Compound, System, Functional, Site spin magnetisation (Voronoi-cell integration) [electrons], PAW-sphere s spin population of the atom [electrons], Spin-up minus spin-down p occupation in the atom's PAW sphere [electrons]
diamond cubic Si, "point defect W(Si), charge 0, spin 1, about Td symmetry, nucleus: Si with 4 Si at 2.36 Å, 3.88 Å from the atom with the most spin, mean of 12 alike", HSE06, 0.017, 0.004, 0.006